Task: estimate the RPBE result for S substituting for N (next to 6 Y) in Y2Sc2AlN5 (R3m) (1 in 15) (remark: doubtful: it includes the strain energy of another functional's geometry).
Answer: substitution energy 0.98 eV